First-principles data

We ran PBE on a (11-20) slab of rhombohedral MgAl2N2 (No. 166) (4.5 Å film) and found that its surface energy is 1.8 J/m².
When the (001) surface of Ta6Mo (C2/m) (21.7 Å film) is calculated with PBE (remark: doubtful: it includes the strain energy of another functional's geometry), the surface energy is 2.8 J/m².
When a (001) slab of C49-TiSi2 (9.0 Å film) is calculated with PBEsol (remark: doubtful: it includes the strain energy of another functional's geometry), the surface energy is 1.9 J/m².
When a (11-20) slab of hexagonal AuZn (No. 194) (8.1 Å film) is calculated with PW91 (remark: doubtful: it includes the strain energy of another functional's geometry), the surface energy is 0.6 J/m².